| Formula | Space group | Method | Absorption of a small sphere in water (400 to 700 nm) [μm²/μm³] | Absorption of a small sphere in water (700 to 1350 nm) [μm²/μm³] |
|---|---|---|---|---|
| tetragonal AlCaCuGe2 | I-4m2, tetragonal | DFT (r2SCAN) | 9.0 | 6.4 |